| crystal | system | method | remark | ionisation energy [eV] |
|---|---|---|---|---|
| CdGeI6 | 2D sheet, +1.6% equibiaxial in-plane strain | PBE+rVV10L | - | 6.13 |
| Ge2S5SbSc | 2D sheet, uniaxially strained by +1% along a shortest lattice vector | PBE | doubtful | 6.44 |
| PtTe2 | 2D sheet, +2% equibiaxial in-plane strain | optB88-vdW | - | 4.98 |
| Bi3Br3Pt4Tl2 | 2D sheet | r2SCAN | doubtful | 5.21 |
| O4SSn | 2D sheet | PBE | - | 7.98 |
| ordered GeS0.5Se0.5 | 2D sheet, uniaxial strain of +2% in the sheet plane, transverse to the shortest primitive vector, no Poisson relaxation | HSE06@PBE | - | 4.60 |
| GeSnS2Se2 | sheet | HSE06 | - | 6.53 |
| PtS2 | sheet, +2.4% biaxial strain in its plane | HSE06@PBE | - | 6.92 |
| SnO | sheet, +0.75% uniaxial strain in its plane, at right angles to a shortest lattice vector | PBE | - | 5.35 |
| Hf3Zr2S10 | sheet, +0.5% uniaxial strain along a shortest lattice vector | r2SCAN | - | 6.75 |
| CdCl2 | 2D sheet, uniaxial strain of +3% in the sheet plane, transverse to the shortest primitive vector, no Poisson relaxation | PBEsol | - | 7.91 |
| I2Sn | 2D sheet | HSE06 | - | 6.22 |
| GeBiSbS4 | sheet | PBEsol | doubtful | 6.01 |
| ordered Sn0.75Ge0.25S0.25Se0.5Te0.25 | 2D sheet | r2SCAN | doubtful | 4.78 |
| As2S3 | 2D sheet | PBE+D4 | - | 5.73 |
| SeSn | 2D sheet, +3% equibiaxial in-plane strain | PBEsol | - | 4.61 |